S substituting for Sb in In7As5Sb2 in C2/m (1 in 4) was studied in rev-vdW-DF2 (remark: doubtful: it includes the strain energy of another functional's geometry), where its substitution energy E_sub equals -1.6 eV.